First-principles data

Compound, Case, Functional, Remark, "E_B(Ta 4f7/2) (E_F = 0, calibrated to one experimental line) [eV]", Ta 4f7/2 chemical shift referenced to the substrate's own Ta 4f7/2 line [eV], Initial-state Ta 4f7/2 chemical shift referenced to the substrate signal [eV], Final-state term of ΔE_B(Ta 4f7/2) relative to the substrate peak [eV]
bare Ta(110) surface, "surface Ta atom (bonded to 10 Ta, and to N of the adsorbate; 0.3 Å above the adsorbate-free surface's top heavy atom; one of 2 alike) beside intact adsorbed SiMe2(NMe2)2, adsorbed at a surface density of 0.81 × 10¹⁴ per cm²", r²SCAN ΔSCF on r²SCAN+rVV10 geometries, "its lab check passed, but had no case like this; at best metastable, as a reacted form is lower", 22.25, 0.68, 0.79, -0.11